Computed values

1. interstitial Ir in amorphous HfO2, charge +1, Fermi level at mid-gap, mean over cells' lowest sites: r2SCAN (remark: not checked against measurements; a learned potential made the glass; the glass settled further in some cells) formation energy in the Ir-rich limit (bulk Ir reference) 2.74 eV, E_sol vs. isolated Ir atom -4.37 eV
2. interstitial In in amorphous SiO2, charge +3, Fermi level at mid-gap, mean over cells' lowest sites: DD-PBE0 on r2SCAN geometries (remark: not checked against measurements; a learned potential made the glass) E_sol vs. isolated In atom 2.68 eV
3. an extra Mo atom in hydrogenated amorphous silicon nitride (SiN:H) with 20% H, charge +4, Fermi level at mid-gap, mean over cells' lowest sites: DD-PBE0 on r2SCAN geometries (remark: not checked against measurements; the glass is a bond-switching model; charge or spin leaves the guest in some cells) E_sol vs. isolated Mo atom 2.40 eV
4. interstitial Ru in amorphous ZrO2, charge +2, Fermi level at mid-gap, mean over cells' lowest sites: DD-PBE0 on r2SCAN geometries (remark: not checked against measurements; a learned potential made the glass) E_sol vs. isolated Ru atom -4.55 eV
5. tetragonal TiAlN2 (titanium aluminum nitride) [I4_1/amd], Cu_Ti, an ordered alloy: r2SCAN (remark: not checked against measurements) solution energy of Cu relative to bulk Cu and bulk Ti 4.23 eV
6. an extra La atom in amorphous SiBCN with 8% H, charge +3, Fermi level at mid-gap, mean over cells' lowest sites: PBEsol on r2SCAN geometries (remark: not checked against measurements; the glass is a bond-switching model; the guest binds to a flaw of the glass in some cells; the glass settled further in some cells) formation energy in the La-rich limit (bulk La reference) -1.93 eV, E_sol vs. isolated La atom -6.67 eV
7. organosilicate glass (SiCOH) with CH3/Si = 2/3 (Si27C18O45H54 model), one HCl molecule, at one cell's lowest site, centred 3.13 Å from the nearest atom of the undisturbed glass, closest contact H to O 1.93 Å: rev-vdW-DF2 on r2SCAN+rVV10 geometries (remark: not checked against measurements; the glass is a bond-switching model) solution energy (relative to the free gas, negative if bound) -0.41 eV
8. cubic Al3Sc (scandium trialuminide) [Pm-3m], one C atom captured by the Sc monovacancy, C next to 4 Al and 1 Sc, including the vacancy's formation, C taken from CH4 with release of H2, removed Sc referred to the pure element: r2SCAN+rVV10 on rescaled r2SCAN geometries (remark: not checked against measurements; a site further from the vacancy may bind it more) energy of solution ΔE_sol (ZPE not included) 4.88 eV, solution energy including r2SCAN zero-point energy 4.32 eV
9. hexagonal Ti5Si3 (pentatitanium trisilicide) [P6_3/mcm], one O atom captured by the Si monovacancy, O next to 3 Ti, including the vacancy's formation, O taken from O2 gas, removed Si referred to the pure element: RPBE on rescaled r2SCAN geometries (remark: not checked against measurements; a site further from the vacancy may bind it more) energy of solution ΔE_sol (ZPE not included) -0.50 eV, solution energy including r2SCAN zero-point energy -0.48 eV
10. extra Rh atom in organosilicate glass (SiCOH) with one methyl group to each Si, charge 0, mean over cells' lowest sites: DD-PBE0 on r2SCAN geometries (remark: not checked against measurements; the glass is a bond-switching model) E_sol vs. isolated Rh atom -1.00 eV
11. interstitial Na in amorphous ZrSiO4, charge +1, Fermi level at mid-gap, mean over cells' lowest sites: r2SCAN+rVV10 on r2SCAN geometries (remark: not checked against measurements; a learned potential made the glass) formation energy in the Na-rich limit (bulk Na reference) -2.94 eV, E_sol vs. isolated Na atom -4.08 eV
12. IrAl [Pm-3m], interstitial O, most stable site, O next to 2 Al and 2 Ir, O taken from O2 gas: PBEsol on rescaled r2SCAN geometries (remark: not checked against measurements; the real crystal is probably full of vacancies, unlike this ideal one) energy of solution ΔE_sol (ZPE not included) 0.84 eV, solution energy including r2SCAN zero-point energy 0.90 eV